First-principles data

indium gallium phosphide InGa2P3 (Pm), As incorporated on the P sublattice (site 6 of 6), 1 out of 12 | B3LYP | computed maximum gap around the Fermi energy: 2.041 eV | computed HOMO-LUMO gap: 2.041 eV